DFT-PBEsol predicts that a neutral vacancy on the Sb sublattice in Nb$_{8}$RhCo$_{2}$Sb$_{4}$ (space group #121) (30-atom supercell, elemental reference states) has a defect formation energy of 2.40 eV.